Calculated properties

formula, symmetry, case, functional, remark, result
"SiH2Cl2* dissociation to SiHCl2* + H* on the Co/Si termination of CoSi(100), Cp-precovered at 1.9 nm⁻²", -, 1.56 nm² cell, r²SCAN+rVV10//rev-vdW-DF2, the same calculation in rev-vdW-DF2 missed its lab check on clean surfaces' barriers; the slab's lower magnetic state isn't used, barrier height from the adsorbed reactant to the transition state 0.29 eV; reverse activation energy relative to the separately adsorbed products 0.37 eV; transition-state energy relative to the gas-phase reactant -1.78 eV
"hydroxylated monoclinic HfO2(-111), with 2.3 terminal OH and 2.3 bridging OH per nm²", -, "C atom (in C6H14O2Ti; bonded to H, O and 2 C; C-O 1.45 Å, C-C 1.52 Å) of the adsorbed product of the step O-H* + O-Ti(OiPr)3* → (O)2Ti(OiPr)2* + iPrOH (earlier: Ti(OiPr)4 binds at O-H and loses OiPr as iPrOH), coverage 0.76 per nm²", HSE06 ΔSCF on r²SCAN+rVV10 geometries, not checked against measurements; the product may have lower forms, "core-level C 1s binding-energy shift (relative to C bonded to H, O and 2 C in gaseous Ti(OiPr)4) -0.91 eV"
"antipolar o-HfO2 (001) film (Pbca, freestanding, 6 cation layers thick)", -, "indexed on a 10.0 × 5.2 × 5.0 Å cell, bare, doped with 2 Al for Hf and 1 O vacancy per 52 Å² cell, dopants in the outermost cation layer", PBEsol on r²SCAN+rVV10 geometries, the same calculation in r2SCAN+rVV10 missed its lab check; the doped film is only metastable with the dopants in the middle, energy of segregation from the centre of the film (negative if exothermic) -1.188 eV per Al
AlH3(N(CH3)3) on Al3Sc(111) (Al/Sc termination) pre-covered by 3.4 N(CH3)2 per nm², -, 1.16 nm² cell, rev-vdW-DF2, "the layer rearranges into a higher form than its reference, and a lower one may exist; an adsorbed state may be short-lived", longest Al–H bond in the adsorbed species 1.75 angstrom
reaction Mo((CH3)3CN)2(N(CH3)2)2* → Mo((CH3)3CN)2(N(CH3)2)* + N(CH3)2* on Mo(321) precovered with 3.0 N(CH3)2 per nm², -, 1.67 nm² cell, harmonic transition-state theory on optB88-vdW//rev-vdW-DF2, "the same calculation in rev-vdW-DF2 missed its lab check on clean surfaces' barriers; any barrier to entering the layer is left out; may be too fast, as any rise to the separated fragments isn't counted", "log10 γ (reaction probability per gas-phase collision with the surface, no blocking by the layer, 300 °C) -15.8"
HI adsorbed on the (111) face of rhodium with an existing adlayer of 1.9 EtCp/nm², -, 1.57 nm² cell, RPBE//rev-vdW-DF2, the same calculation in rev-vdW-DF2 missed its lab check on clean surfaces, adsorption energy (negative values indicate binding) 0.18 eV
F2 on chlorinated r-TiO2(110) with terminal and bridging Cl densities of 2.6 and 2.6 nm⁻², -, "coverage 0.87 per nm², reacted: split into 2 × F (on Ti), 1 F-F bond opened", HSE06-D3//r²SCAN+rVV10, not checked against measurements; depends on the slab's thickness; other products may be lower, reactive adsorption energy relative to the gas-phase molecule (negative = exothermic) -5.03 eV
vapor-phase conversion of SiH2I2 and TiCl4 into SiHClI2 and TiHCl3 by exchange of ligands, -, -, CCSD(T)//ωB97X-D3(BJ), "not checked against measurements; part of the path wasn't followed, so the barrier may be higher; its basis overbinds saddles with such heavy atoms, so the barrier is probably too low", singlet TS enthalpy at 298 K with respect to the isolated reactants 104.8 kJ mol⁻¹
α-cristobalite SiO2(101) with 4.9 single silanols per nm², -, "band of the skeletal bend at SiH bonded to two N and O (mixed with the skeletal bend at N bonded to two C, Hf and Si; one mode per cell) at the reacting site after the step Hf-O-H* + SiH(NMe2)3 → Hf-O-SiH(NMe2)2* + HNMe2 (earlier: HfCl4 binds at O-H and loses Cl as HCl, then H2O replaces the grafted group's Cl with OH, releasing HCl (three times)), 1.6 nm² cell", r²SCAN+rVV10, such values missed their lab check in r2SCAN+rVV10; the product may have lower forms, harmonic frequency ω 477 cm^-1; ω_harm (D in place of H) 453 cm^-1
single C atom on a freestanding 1H-WSe2 monolayer with one Se vacancy in the top surface, -, at the transition state for passing through, r²SCAN+rVV10, bonds of the sheet break open, energy cost of deforming the sheet 3.30 eV; total spin magnetic moment 0.00 μB
amorphous 2:1:3 indium-gallium-zinc oxide, -, "In atom (with a share of the trapped electrons; neighbours O at 2.05, 2.18, 2.50 and 2.50 Å; nearest metal In at 2.72 Å; 1.36 Å from the defect) at an O vacancy holding one H (charge -1; as H on metal; the missing O was bonded to 2 In and 2 Zn; nearest metals In at 1.4 Å, In at 2.3 Å, Zn at 2.4 Å, Zn at 3.1 Å and Zn at 3.1 Å)", r²SCAN ΔSCF, "not checked against measurements; a learned potential made the glass; it may ionize in a larger cell; metals trap two of the electrons, and in HSE06 such forms are almost never as stable as charge +1; without the cell's charged background, about 0.2 eV higher per unit of positive charge", In 3d binding energy relative to the average for indium in the defect-free film -0.57 eV
atomic Cl on Si-terminated CoSi2(111) with 9.9 Cl per nm² preadsorbed, -, 1.12 nm² cell, RPBE//rev-vdW-DF2, the same calculation in rev-vdW-DF2 missed its lab check on clean surfaces; the surface itself rearranges; the layer rearranges into a lower form than its reference; the layer has a lower arrangement that the search missed; may include a further rebuilding of the surface, adsorption energy (negative values indicate binding) -1.76 eV
water-solvated [Pd(C2H3O2)2(H2O)2] complex, -, "square planar, singlet, ligand bound by 2 carboxyl O; ligand, in any protonation state: acetate", ωB97M-V/SMD//B3LYP-D4 with no outer waters, -, WBI(Pd–O_carboxyl) 0.36; Pd–OH2 Wiberg bond index 0.33
ZrSiO4, I4_1/amd, "Zr vacancy (V_{Zr}), charge -1, spin 1/2, about C1 symmetry, nucleus: Zr with 8 O at 1.98 to 2.38 Å, 2.38 Å from the atom with the most spin", DD-PBE0 on HSE06 geometries, this charge is never the stable one; the state is in doubt; the isotropic part lacks core polarization, "b(⁹¹Zr) (axial hf coupling, A∥ = a + 2b) 0.32 MHz"
Ga-Zn-O in the amorphous phase (Ga:Zn at. ratio 2:1), -, "O atom (neighbours Ga at 1.84 Å (which has 4 O), Ga at 1.87 Å (4 O), Ga at 2.05 Å (5 O), Zn at 2.37 Å (6 O)), defect-free, quenched sample 3, 1 eV broadening, energy scale calibrated to ZnO's measured peak", LAK with a full core hole on r²SCAN geometries, not checked against measurements; a learned potential made the glass, "peak absorption cross section at the oxygen K edge (1st peak out of 2) 1.12 Mb; O K-edge XANES peak height (absolute cross section, 2nd of 2 peaks) 0.89 Mb"
GeO2 (amorphous), -, one N2 molecule, PBE0-D3(BJ) on r²SCAN+rVV10 geometries, not checked against measurements; a learned potential made the glass, "median lowest-site insertion energy E_ins (5 cells, free-gas reference, negative = bound) -0.26 eV"
TiCpCl3 adsorbed on Al-terminated Al3Ti(110) precovered with 17.1 Al per nm², -, 1.4 nm² cell, optB88-vdW//rev-vdW-DF2, the same calculation in rev-vdW-DF2 missed its lab check on clean surfaces, "adsorption energy (negative values indicate binding) -0.91 eV; E_ads − E_ads(clean surface), positive if weaker 0.15 eV"
gas-phase protolysis NbH3Cp2 + CH3OH → NbH3(CH3O)Cp + CpH, -, -, ωB97X-D3(BJ), -, newly formed Nb–O bond distance in product 1 1.86 angstrom; Mayer's bond order for the new niobium-oxygen bond in the first-listed product 0.98; Hirshfeld partial charge on the Nb atom of the first product 0.55 e; length of the newly formed H–C bond in the second product 1.11 angstrom; Mayer bond order of the second product's new hydrogen–carbon bond 0.92
vacancy on the Ga site near the interface of SiO2 on both polar surfaces of GaN, -, "5.9 Å into the GaN from interface 1, the Ga face, (0001), of GaN against SiO2, at a site bonded to 4 N", r2SCAN, one site in one model; the defect moves or rebonds away from this site; not converged with the cell's size; an unsure charge correction; the same calculation in HSE06 missed its lab check, "Hubbard U of the defect level, U_eff, with q = +3 as the middle charge state 0.59 eV"
Ni(dmap)2 adsorbed on Al/Ni-terminated NiAl(110) precovered with 1.8 dmap per nm², -, "1.64 nm² cell, dmap: 1-dimethylamino-2-propoxide", r²SCAN+rVV10//rev-vdW-DF2, the same calculation in rev-vdW-DF2 missed its lab check on clean surfaces; the search may have missed a lower arrangement of the layer, adsorption energy (negative values indicate binding) -0.86 eV
hydroxylated α-Al2O3(0001) (15.3 bridging OH/nm²), -, "band of the O-H stretch of OH bonded to two Al (2 modes per cell) at the reacting site before the step O-H* + (O)2HfCl2* → (O)3HfCl* + HCl (earlier: HfCl4 binds at O-H and loses Cl as HCl, then the grafted group loses Cl as HCl to another O-H), 1.4 nm² cell", r²SCAN+rVV10, -, mean length of the bonds involved in the stretch 0.962 angstrom; bond-parallel Cartesian force constant k∥ between the two bonded atoms 49.0 eV/Å²
zinc-blende GaAs, F-43m, "O on As's site next to a vacancy of Ga, charge 0, C3v symmetry, local vibrational mode: the only one, 2-fold degenerate", HSE06 at r²SCAN's lattice, another spin is lower in r2SCAN, "harmonic vibrational frequency (64-site supercell, single k-point) 410 cm^-1"
stibnite Sb2S3, Pnma, "interstitial Mg (Mg_{i}), in the growth that favours it most, with chemical potentials relative to the elements of -2.87 eV for Mg", r²SCAN+rVV10 with HSE06 band edges, a lower state may be missing; not checked against measurements, charge-state +2 formation energy (EF at the VB maximum) -0.74 eV; charge-state +1 formation energy (EF at the VB maximum) 0.95 eV; charge-state 0 formation energy (EF at the VB maximum) 1.93 eV; formation energy with the Fermi level at midgap 1.08 eV
amorphous In-Ga-Zn oxide (In:Ga:Zn = 1:1:4), -, "Zn atom (with a share of the trapped electrons; neighbours O at 1.95, 2.00 and 2.15 Å; nearest metal In at 2.72 Å; 1.75 Å from the defect) at an O vacancy (charge 0; the missing O was bonded to 2 In and 2 Zn; nearest metals In at 1.5 Å, Zn at 1.8 Å, Zn at 2.2 Å, Ga at 3.0 Å and In at 3.1 Å)", r2SCAN, a learned potential made the glass, "gain ΔNs in sphere-integrated s-state occupation, referenced to the same atom in the defect-free system 0.06"
zinc-blende InP, -, "H–N complex (H_{i}–N_{P}), charge 0, spin 1/2, about C3v symmetry, nucleus: In with 4 P at 2.55 to 2.56 Å, 4.07 Å from the atom with the most spin, mean of 3 alike", HSE06, the isotropic part lacks core polarization, Fermi contact hyperfine parameter a of ¹¹⁵In 160 MHz; b(¹¹⁵In) (A∥ = a + 2b) 6.87 MHz
"Al0.67Sc0.33N (wurtzite, anion-site occupancy: C 2.08%, O 2.08%)", -, "stress-free, one quasi-random Al32Sc16CN46O cell, lowest unconstrained path found for polarization reversal in 48 formula units", HSE06 on r²SCAN+rVV10 geometries, -, computed band gap (at the transition state) 3.7 eV
HCOOH on bare C-type (bixbyite) In2O3(111), -, "coverage 0.56 per nm², intact", r²SCAN+rVV10, "at best metastable, as a reacted form is lower in r2SCAN+rVV10; a bond of the surface opens", E_ads (negative for stable adsorption) -1.15 eV
2D MoS2 (one monolayer thick) after uptake of 2.9 H atoms per nm², -, 1.40 nm² cell, r²SCAN+rVV10, "a rebuilt layer, which a real surface needn't reach; from a provisional projection", mean H-Mo ICOHP for added H bonded to 2 Mo -2.07 eV; average H–Mo ICOBI of added H atoms coordinated to 2 Mo 0.34
In-Zn-O in the amorphous phase (In:Zn at. ratio 1:1), -, "O atom (bonded to 4 In at 2.18 to 2.25 Å), defect-free, quenched sample 5", LAK on r²SCAN geometries, such values missed their lab check; a learned potential made the glass, C_Q(¹⁷O) -2.19 MHz
NiSi, Pnma, "substitutional As-As pair on Si sites, MnP type structure, 96-site supercell", r2SCAN, "not checked against measurements; only an order of magnitude, with no vibrational entropy", "common logarithm of the equilibrium pair formation constant at 100 °C (pairs over the product of unbound solutes, each normalised per host atom, at infinite dilution) 1.0; common logarithm of the equilibrium pair formation constant at 400 °C (pairs over the product of unbound solutes, each normalised per host atom, at infinite dilution) 0.9"
Ga3AlP4, P-43m, "Sr on Ga's site, an ordered alloy", HSE06, not checked against measurements, upper limit of the stable charge-state range 0.00 e; lowest value of q among the stable charge states -1 e
a Si vacancy near the interface of SiO2 on relaxed Si0.5Ge0.5(001), -, "3.3 Å into the Si0.5Ge0.5 from interface 2, at a site bonded to 2 Ge + 2 Si, Fermi level at the VBM of Si0.5Ge0.5, against Si", HISS, one site in one model; a nearby site is lower; a lower state of another sort isn't counted; includes a wider rearrangement of the stack; not checked against measurements, formation energy of the defect with charge q = 0 3.80 eV